tetragonal AgCuZnSiTe₄ (#82) | PET-OMat-S (machine-learned potential) | shear modulus (Hill average): 20.79 GPa | Young's modulus (Hill average): 53.94 GPa | elastic constant C11: 62.66 GPa | elastic constant C12: 32.72 GPa | elastic constant C13: 36.52 GPa | elastic constant C33: 63.01 GPa
monoclinic AgSr₂Br₅ (#15) | PET-OMat-S (machine-learned potential) | shear modulus (Hill average): 8.09 GPa | Young's modulus (Hill average): 21.94 GPa | Poisson's ratio (Hill average): 0.357 | longitudinal speed of sound in a polycrystal: 2.819 km/s | transverse speed of sound in a polycrystal: 1.331 km/s | elastic Debye temperature: 141.9 K
hexagonal RbCsSc₂Se₄ (#187) | PET-MAD-S 1.6 (machine-learned potential) | shear modulus (Hill average): 26.66 GPa | Young's modulus (Hill average): 65.62 GPa | elastic constant C11: 76.11 GPa | elastic constant C12: 23.28 GPa | elastic constant C13: 21.50 GPa | elastic constant C33: 80.86 GPa
orthorhombic Ba₂Se₂S (#36) | PBEsol | shear modulus (Hill average): 18.13 GPa | Young's modulus (Hill average): 46.97 GPa | highest zone-centre vibration of the computed cell: 290.5 cm⁻¹ | energy of mixing from Ba2Se3 and Ba2S3 in the Cmc21 structure: -19.56 meV/atom | Poisson's ratio (Hill average): 0.295 | longitudinal speed of sound in a polycrystal: 3.499 km/s